formula; system; method; remark; core-level C 1s binding-energy shift (relative to C bonded to 3 H and Si in gaseous SiMe3(OMe)) [eV]
a-SiO2 functionalized with OH at 4.1 groups/nm²; "C atom (in C3H9OSi; bonded to 3 H and Si; one of 2 alike) of the adsorbed product of the step O-H* + SiMe3(OMe) → O-SiMe2(OMe)* + CH4, adsorbed at a surface density of 0.69 × 10¹⁴ per cm²"; PBEsol ΔSCF on r2SCAN+rVV10 geometries; "not checked against measurements; one small patch, and a learned potential made the glass; the surface is metastable, as it has a lower form; the product may have lower forms"; 0.05